Relaxed structures from a DFT study of an Al vacancy near the interface of pseudomorphic Al0.5Ga0.5N on GaN(0001)

They can include metastable forms and reference structures, such as a clean host or a free molecule. Learned potentials proposed many of the starting structures, and made any amorphous part.

A periodic cell (Al79Ga240N320, charge -1, net moment 2 μB), relaxed in HSE06:
639
Lattice="12.7344 11.0283 0 -12.7344 11.0283 0 0 0 25.6158" pbc="T T T"
N -0.001 1.838 0.727
N -4.779 4.595 0.684
N -1.592 4.595 0.728
N 1.586 4.592 0.68
N 4.778 4.586 0.717
N -6.371 7.35 0.684
N -3.185 7.352 0.729
N -0.008 7.353 0.68
N 3.177 7.361 0.717
N 6.379 7.36 0.692
N -11.143 10.107 0.728
N -7.962 10.105 0.681
N -4.774 10.107 0.729
N -1.596 10.109 0.682
N 1.589 10.117 0.728
N 4.773 10.113 0.688
N 7.962 10.115 0.729
N 11.139 10.108 0.683
N -9.555 12.859 0.679
N -6.364 12.861 0.727
N -3.185 12.864 0.685
N 0 12.871 0.731
N 3.18 12.869 0.686
N 6.368 12.87 0.729
N 9.548 12.867 0.684
N -4.775 15.621 0.688
N -1.59 15.626 0.73
N 1.589 15.624 0.685
N 4.776 15.626 0.729
N -3.179 18.383 0.73
N -0.002 18.379 0.684
N 3.185 18.381 0.728
Ga -3.189 3.675 1.334
Ga 0.005 3.679 1.343
Ga 3.177 3.671 1.321
Ga -4.782 6.431 1.335
Ga -1.588 6.436 1.345
Ga 1.584 6.431 1.322
Ga 4.775 6.433 1.321
Ga -9.547 9.194 1.347
Ga -6.374 9.187 1.333
Ga -3.179 9.192 1.347
Ga -0.006 9.187 1.33
Ga 3.184 9.194 1.341
Ga 6.361 9.196 1.339
Ga 9.555 9.195 1.349
Ga -11.139 11.949 1.344
Ga -7.966 11.943 1.329
Ga -4.771 11.947 1.347
Ga -1.597 11.943 1.334
Ga 4.769 11.948 1.336
Ga 11.137 11.945 1.333
Ga 1.594 11.953 1.348
Ga 7.963 11.954 1.349
Ga -6.365 14.703 1.34
Ga -3.188 14.699 1.336
Ga 0.004 14.709 1.35
Ga 3.178 14.704 1.336
Ga 6.371 14.709 1.349
Ga -4.775 17.455 1.339
Ga 1.587 17.46 1.336
Ga 4.779 17.466 1.349
Ga -0.007 20.216 1.334
Ga -1.586 17.464 1.35
N -3.187 3.676 3.297
N 0 3.677 3.303
N 3.18 3.674 3.29
N -4.779 6.432 3.297
N -1.592 6.434 3.304
N 1.588 6.432 3.29
N 4.776 6.434 3.289
N -9.55 9.191 3.304
N -6.37 9.189 3.296
N -3.182 9.191 3.305
N -0.003 9.19 3.295
N 3.184 9.193 3.301
N 6.365 9.192 3.299
N 9.551 9.192 3.306
N -11.142 11.948 3.303
N -7.962 11.945 3.294
N -4.774 11.947 3.305
N -1.594 11.946 3.297
N 4.772 11.949 3.298
N 7.96 11.95 3.306
N 11.139 11.946 3.296
N 1.593 11.95 3.306
N -6.365 14.704 3.301
N -3.185 14.703 3.298
N 0.001 14.707 3.307
N 3.181 14.705 3.298
N 6.368 14.707 3.306
N -4.776 17.46 3.299
N -1.591 17.463 3.307
N 1.589 17.461 3.298
N 4.776 17.463 3.306
N -0.004 20.217 3.297
Ga -0.002 1.838 3.928
Ga -4.775 4.596 3.935
Ga -1.593 4.595 3.929
Ga 1.593 4.596 3.926
Ga 4.773 4.596 3.92
Ga -6.367 7.353 3.935
Ga -3.185 7.351 3.93
Ga 0.001 7.352 3.929
Ga 3.182 7.351 3.92
Ga 6.364 7.351 3.927
Ga -11.145 10.109 3.93
Ga -7.959 10.111 3.933
Ga -4.777 10.108 3.93
Ga -1.591 10.109 3.933
Ga 1.589 10.109 3.927
Ga 4.773 10.111 3.933
Ga 7.957 10.11 3.932
Ga 11.142 10.111 3.935
Ga -9.551 12.868 3.929
Ga -6.37 12.865 3.927
Ga -3.183 12.866 3.934
Ga -0.002 12.866 3.931
Ga 3.183 12.868 3.935
Ga 6.365 12.867 3.932
Ga 9.551 12.868 3.934
Ga -4.776 15.622 3.932
Ga -1.594 15.623 3.932
Ga 1.592 15.625 3.936
Ga 4.773 15.624 3.932
Ga -3.185 18.381 3.933
Ga 0 18.382 3.936
Ga 3.182 18.381 3.932
N -0.002 1.838 5.889
N -4.776 4.596 5.894
N -1.593 4.595 5.89
N 1.591 4.595 5.888
N 4.774 4.595 5.884
N -6.368 7.352 5.894
N -3.185 7.352 5.891
N -0.001 7.352 5.889
N 3.183 7.352 5.884
N 6.366 7.352 5.888
N -11.144 10.109 5.891
N -7.96 10.109 5.892
N -4.777 10.109 5.891
N -1.593 10.11 5.892
N 1.59 10.11 5.889
N 4.774 10.11 5.892
N 7.958 10.11 5.892
N 11.142 10.11 5.893
N -9.552 12.866 5.889
N -6.369 12.866 5.888
N -3.184 12.866 5.893
N -0.002 12.867 5.891
N 3.183 12.867 5.894
N 6.366 12.867 5.892
N 9.55 12.867 5.893
N -4.776 15.623 5.891
N -1.593 15.624 5.892
N 1.591 15.624 5.894
N 4.774 15.624 5.892
N -3.185 18.381 5.892
N -0.001 18.381 5.894
N 3.182 18.38 5.892
Ga -3.184 3.677 6.525
Ga -0.001 3.677 6.521
Ga 3.183 3.677 6.519
Ga -4.776 6.434 6.525
Ga -1.593 6.433 6.523
Ga 1.592 6.433 6.519
Ga 4.773 6.433 6.519
Ga -9.552 9.191 6.525
Ga -6.368 9.191 6.525
Ga -3.185 9.19 6.524
Ga -0.001 9.19 6.523
Ga 3.182 9.189 6.521
Ga 6.366 9.19 6.522
Ga 9.549 9.191 6.525
Ga -11.144 11.948 6.523
Ga -7.96 11.948 6.522
Ga -4.778 11.947 6.523
Ga -1.593 11.947 6.525
Ga 1.59 11.947 6.524
Ga 4.774 11.948 6.525
Ga 7.957 11.948 6.525
Ga 11.142 11.948 6.525
Ga -6.37 14.704 6.521
Ga -3.185 14.704 6.524
Ga -0.002 14.704 6.525
Ga 3.183 14.705 6.526
Ga 6.366 14.705 6.526
Ga -4.778 17.462 6.522
Ga -1.594 17.461 6.526
Ga 1.591 17.462 6.526
Ga 4.774 17.462 6.526
Ga -0.001 20.219 6.525
N -3.185 3.676 8.482
N -0.002 3.676 8.482
N 3.183 3.676 8.477
N -4.777 6.434 8.483
N -1.594 6.433 8.483
N 1.591 6.433 8.477
N 4.774 6.433 8.479
N -9.553 9.19 8.485
N -6.368 9.191 8.482
N -3.185 9.19 8.484
N -0.001 9.19 8.48
N 3.182 9.19 8.481
N 6.366 9.19 8.48
N 9.549 9.19 8.485
N -11.144 11.947 8.483
N -7.96 11.947 8.48
N -4.777 11.947 8.483
N -1.593 11.947 8.482
N 1.59 11.947 8.484
N 4.774 11.948 8.482
N 7.957 11.947 8.485
N 11.141 11.948 8.482
N -6.369 14.704 8.481
N -3.185 14.704 8.482
N -0.002 14.704 8.485
N 3.182 14.705 8.483
N 6.365 14.705 8.486
N -4.777 17.462 8.48
N -1.593 17.462 8.485
N 1.591 17.462 8.484
N 4.774 17.462 8.486
N -0.001 20.219 8.483
Ga -0.002 1.838 9.117
Ga -4.775 4.596 9.117
Ga -1.594 4.595 9.117
Ga 1.592 4.596 9.113
Ga 4.772 4.595 9.115
Ga -6.367 7.353 9.117
Ga -3.185 7.352 9.118
Ga 0 7.353 9.114
Ga 3.181 7.351 9.115
Ga 6.366 7.352 9.114
Ga -11.145 10.11 9.119
Ga -7.959 10.111 9.116
Ga -4.778 10.109 9.118
Ga -1.592 10.11 9.115
Ga 1.589 10.108 9.117
Ga 4.775 10.109 9.114
Ga 7.956 10.108 9.118
Ga 11.142 10.11 9.116
Ga -9.551 12.868 9.114
Ga -6.37 12.866 9.117
Ga -3.184 12.867 9.115
Ga -0.003 12.865 9.119
Ga 3.183 12.867 9.116
Ga 6.365 12.866 9.119
Ga 9.551 12.867 9.116
Ga -4.777 15.624 9.114
Ga -1.595 15.623 9.119
Ga 1.591 15.624 9.117
Ga 4.773 15.623 9.12
Ga -3.187 18.38 9.118
Ga -0.001 18.382 9.117
Ga 3.181 18.381 9.12
N -0.004 1.837 11.076
N -4.775 4.597 11.073
N -1.596 4.594 11.076
N 1.592 4.596 11.068
N 4.771 4.594 11.073
N -6.366 7.354 11.073
N -3.187 7.351 11.077
N 0.001 7.353 11.069
N 3.18 7.35 11.073
N 6.368 7.353 11.069
N -11.147 10.108 11.078
N -7.958 10.111 11.072
N -4.779 10.108 11.078
N -1.591 10.11 11.071
N 1.588 10.108 11.075
N 4.776 10.11 11.07
N 7.954 10.108 11.077
N 11.143 10.111 11.072
N -9.55 12.868 11.069
N -6.371 12.865 11.075
N -3.183 12.867 11.071
N -0.004 12.865 11.078
N 3.184 12.868 11.072
N 6.363 12.865 11.078
N 9.552 12.868 11.072
N -4.775 15.625 11.07
N -1.596 15.622 11.078
N 1.592 15.625 11.073
N 4.771 15.622 11.079
N -3.188 18.379 11.078
N 0.001 18.382 11.073
N 3.18 18.38 11.079
Ga -3.187 3.675 11.717
Ga 0.001 3.678 11.705
Ga 3.18 3.675 11.715
Ga -4.779 6.432 11.718
Ga -1.59 6.434 11.705
Ga 1.589 6.431 11.715
Ga 4.775 6.434 11.704
Ga -9.55 9.193 11.707
Ga -6.371 9.19 11.718
Ga -3.183 9.191 11.706
Ga -0.003 9.188 11.716
Ga 3.183 9.19 11.704
Ga 6.363 9.188 11.716
Ga 9.551 9.191 11.705
Ga -11.142 11.95 11.706
Ga -7.963 11.947 11.716
Ga -4.776 11.949 11.706
Ga -1.596 11.945 11.717
Ga 1.592 11.947 11.706
Ga 4.771 11.946 11.716
Ga 7.959 11.949 11.706
Ga 11.139 11.947 11.717
Ga -6.368 14.705 11.704
Ga -3.188 14.702 11.716
Ga 0 14.705 11.707
Ga 3.18 14.703 11.717
Ga 6.368 14.706 11.707
Ga -4.781 17.46 11.716
Ga -1.592 17.462 11.706
Ga 1.588 17.461 11.718
Ga 4.776 17.463 11.707
Ga -0.004 20.218 11.718
N -3.215 3.659 13.683
N 0.03 3.694 13.656
N 3.152 3.659 13.678
N -4.807 6.416 13.683
N 1.561 6.416 13.678
N -1.562 6.451 13.657
N 4.804 6.451 13.654
N -9.521 9.209 13.66
N -6.399 9.174 13.683
N -3.154 9.208 13.659
N -0.031 9.173 13.68
N 3.212 9.207 13.655
N 6.336 9.172 13.682
N 9.581 9.209 13.658
N -7.991 11.93 13.68
N -1.623 11.929 13.682
N 4.744 11.931 13.68
N 11.111 11.93 13.683
N -11.113 11.966 13.658
N -4.746 11.965 13.658
N 1.621 11.965 13.658
N 7.988 11.966 13.659
N -6.339 14.722 13.655
N -3.214 14.686 13.68
N 0.03 14.722 13.659
N 3.152 14.688 13.683
N 6.397 14.723 13.66
N -4.808 17.444 13.682
N 1.561 17.445 13.684
N -1.562 17.479 13.659
N 4.805 17.48 13.66
N -0.032 20.202 13.683
Ga 0.002 1.841 14.281
Al -4.777 4.595 14.267
Ga -1.588 4.597 14.28
Al 1.591 4.595 14.267
Ga 4.776 4.597 14.282
Al 6.361 7.349 14.269
Al -6.369 7.353 14.267
Ga -3.18 7.354 14.281
Al 0 7.351 14.267
Ga 3.185 7.352 14.282
Ga -11.141 10.113 14.281
Al -7.961 10.111 14.268
Ga -4.773 10.112 14.281
Al -1.592 10.107 14.268
Ga 1.594 10.109 14.281
Al 4.771 10.108 14.263
Ga 7.96 10.111 14.278
Al 11.14 10.109 14.267
Al -9.553 12.868 14.268
Ga -6.366 12.869 14.281
Al -3.186 12.865 14.267
Ga 0.002 12.867 14.281
Al 3.181 12.865 14.266
Ga 6.368 12.868 14.28
Al 9.549 12.866 14.267
Al -4.779 15.621 14.263
Ga -1.591 15.624 14.28
Al 1.589 15.623 14.267
Ga 4.777 15.626 14.28
Ga -3.183 18.382 14.278
Al -0.003 18.38 14.267
Ga 3.185 18.384 14.281
N 0.027 1.855 16.235
N -4.809 4.577 16.161
N -1.564 4.612 16.235
N 1.558 4.576 16.155
N 4.803 4.612 16.231
N -6.4 7.335 16.162
N -0.033 7.334 16.158
N 6.33 7.332 16.164
N -3.155 7.369 16.236
N 3.211 7.368 16.231
N -11.115 10.126 16.236
N -7.992 10.092 16.162
N -4.746 10.125 16.236
N -1.623 10.09 16.161
N 1.619 10.126 16.233
N 4.74 10.094 16.153
N 7.988 10.128 16.233
N 11.108 10.091 16.162
N -9.584 12.847 16.159
N -3.216 12.846 16.16
N 3.15 12.849 16.16
N 9.517 12.849 16.161
N -6.339 12.882 16.233
N 0.028 12.884 16.236
N 6.394 12.884 16.236
N -4.807 15.601 16.153
N -1.564 15.64 16.236
N 1.558 15.606 16.161
N 4.803 15.642 16.237
N -3.154 18.398 16.233
N -0.033 18.362 16.161
N 3.211 18.399 16.237
Ga -3.192 3.673 16.808
Al 0.009 3.682 16.805
Ga 3.174 3.674 16.819
Ga -4.784 6.429 16.808
Al -1.583 6.437 16.804
Ga 1.585 6.426 16.819
Al 4.77 6.43 16.82
Al -9.546 9.197 16.804
Ga -6.377 9.188 16.809
Al -3.177 9.193 16.804
Ga -0.006 9.182 16.813
Al 3.188 9.19 16.809
Ga 6.353 9.189 16.797
Al 9.553 9.193 16.803
Ga -7.969 11.947 16.814
Ga -1.601 11.94 16.809
Al 1.597 11.948 16.805
Ga 4.763 11.941 16.808
Ga 11.133 11.944 16.808
Al -11.136 11.954 16.805
Al -4.772 11.952 16.805
Al 7.963 11.952 16.802
Al -6.366 14.709 16.809
Ga -3.196 14.697 16.808
Al 0.004 14.707 16.803
Ga 3.173 14.699 16.807
Al 6.372 14.709 16.802
Ga -4.784 17.45 16.798
Al -1.588 17.464 16.802
Ga 1.582 17.457 16.807
Al 4.78 17.466 16.803
Ga -0.011 20.215 16.808
N 0.028 3.692 18.696
N 4.803 6.449 18.707
N -1.56 6.452 18.694
N -9.518 9.212 18.697
N -3.147 9.208 18.696
N 3.221 9.221 18.686
N 9.58 9.209 18.698
N -11.112 11.965 18.695
N -4.738 11.963 18.695
N 1.625 11.972 18.695
N 7.991 11.97 18.695
N -6.322 14.721 18.686
N 0.035 14.727 18.695
N 6.4 14.727 18.696
N -1.558 17.481 18.695
N 4.808 17.484 18.696
N -3.218 3.659 18.765
N 3.142 3.656 18.757
N -4.809 6.416 18.765
N 1.555 6.407 18.757
N -6.399 9.173 18.766
N -0.028 9.171 18.768
N 6.331 9.182 18.75
N -7.99 11.931 18.768
N -1.62 11.927 18.765
N 4.743 11.937 18.765
N 11.107 11.928 18.766
N -3.21 14.682 18.765
N 3.151 14.691 18.765
N -4.802 17.436 18.75
N 1.56 17.446 18.765
N -0.035 20.2 18.765
Ga 0.009 1.844 19.338
Al -4.782 4.594 19.335
Ga -1.581 4.601 19.337
Al 1.59 4.593 19.34
Al 0.003 7.343 19.346
Al 6.349 7.342 19.28
Al -6.373 7.351 19.335
Ga -3.172 7.355 19.337
Ga -11.136 10.118 19.338
Al -7.965 10.111 19.338
Ga -4.764 10.114 19.337
Al -1.592 10.102 19.338
Ga 1.61 10.11 19.347
Al 4.76 10.107 19.332
Ga 7.959 10.115 19.334
Al 11.133 10.106 19.335
Al -9.558 12.872 19.346
Ga -6.358 12.881 19.348
Al -3.188 12.858 19.335
Ga 0.01 12.871 19.336
Al 3.174 12.866 19.334
Ga 6.373 12.874 19.335
Al 9.544 12.865 19.334
Al -4.786 15.612 19.333
Ga -1.585 15.627 19.335
Al 1.584 15.623 19.334
Ga 4.783 15.631 19.335
Ga -3.181 18.381 19.334
Al -0.008 18.378 19.334
Ga 3.191 18.389 19.336
Ga 4.784 4.604 19.415
Ga 3.196 7.355 19.415
N 6.594 7.485 21.145
N -4.814 4.576 21.228
N 1.548 4.569 21.229
N -6.406 7.331 21.227
N -0.076 7.329 21.231
N -7.995 10.082 21.229
N -1.628 10.088 21.23
N 4.732 10.112 21.228
N 11.102 10.088 21.229
N -9.609 12.809 21.231
N -3.21 12.837 21.229
N 3.145 12.863 21.228
N 9.514 12.851 21.227
N -4.797 15.586 21.228
N 1.556 15.609 21.228
N -0.033 18.358 21.227
N 0.022 1.85 21.299
N 4.825 4.396 21.273
N -1.568 4.608 21.299
N -3.165 7.363 21.298
N 3.038 7.495 21.274
N -11.122 10.114 21.299
N -4.737 10.108 21.298
N 7.993 10.148 21.298
N 1.597 10.182 21.302
N -6.304 12.833 21.302
N 0.023 12.902 21.297
N 6.395 12.893 21.298
N -1.561 15.643 21.298
N 4.805 15.646 21.297
N -3.137 18.396 21.298
N 3.213 18.398 21.297
Ga 3.196 3.68 21.847
Ga 1.604 6.441 21.847
Ga -3.194 3.674 21.864
Al 0.011 3.682 21.864
Ga -4.791 6.428 21.864
Al -1.595 6.433 21.866
Al -9.547 9.195 21.865
Ga -6.378 9.186 21.863
Al -3.172 9.184 21.866
Ga 0.001 9.177 21.854
Al 3.16 9.201 21.86
Ga 6.336 9.243 21.884
Al 9.55 9.193 21.864
Al -11.144 11.941 21.866
Al -4.756 11.928 21.868
Ga -1.595 11.937 21.864
Ga 11.129 11.943 21.863
Ga -7.97 11.951 21.854
Al 1.587 11.974 21.869
Ga 4.757 11.954 21.864
Al 7.964 11.965 21.865
Al -6.371 14.678 21.86
Ga -3.189 14.685 21.864
Al 0.003 14.715 21.867
Ga 3.173 14.708 21.865
Al 6.371 14.713 21.866
Ga -4.747 17.409 21.884
Al -1.578 17.462 21.866
Ga 1.583 17.459 21.865
Al 4.779 17.468 21.866
Ga -0.016 20.21 21.864
N 3.136 3.642 23.826
N -3.222 3.657 23.826
N 0.029 3.692 23.764
N -4.814 6.413 23.826
N -1.567 6.45 23.766
N 1.54 6.408 23.826
N -9.518 9.209 23.763
N -6.401 9.169 23.825
N -3.146 9.205 23.764
N -0.034 9.172 23.823
N 3.211 9.237 23.769
N 6.334 9.186 23.832
N 9.582 9.211 23.763
N -7.993 11.924 23.823
N -1.622 11.927 23.826
N 4.74 11.937 23.827
N 11.103 11.927 23.825
N -11.117 11.958 23.765
N -4.729 11.955 23.767
N 1.624 11.984 23.767
N 7.992 11.975 23.763
N -6.314 14.704 23.769
N -3.212 14.681 23.827
N 0.035 14.731 23.764
N 3.149 14.692 23.826
N 6.4 14.729 23.763
N -4.797 17.436 23.832
N 1.558 17.444 23.826
N -1.553 17.481 23.764
N 4.809 17.484 23.763
N -0.039 20.196 23.826
N 4.813 6.455 24.025
Ga 4.779 4.547 24.347
Ga 3.144 7.379 24.348
Ga 0.003 1.841 24.387
Al -4.78 4.595 24.399
Ga -1.587 4.597 24.388
Al 1.588 4.593 24.388
Al -0.009 7.348 24.389
Al -6.372 7.351 24.398
Ga -3.181 7.352 24.39
Al 6.413 7.38 24.41
Ga -11.141 10.11 24.389
Al -7.963 10.108 24.394
Ga -4.767 10.105 24.39
Al -1.593 10.105 24.395
Ga 1.589 10.124 24.385
Al 4.762 10.115 24.404
Ga 7.969 10.125 24.392
Al 11.137 10.108 24.397
Al -9.56 12.859 24.389
Ga -6.357 12.856 24.384
Al -3.184 12.859 24.399
Ga 0.003 12.875 24.392
Al 3.178 12.871 24.401
Ga 6.369 12.875 24.39
Al 9.547 12.868 24.399
Al -4.779 15.61 24.404
Ga -1.587 15.626 24.391
Al 1.587 15.625 24.4
Ga 4.78 15.63 24.39
Ga -3.167 18.385 24.392
Al -0.003 18.379 24.4
Ga 3.188 18.386 24.39
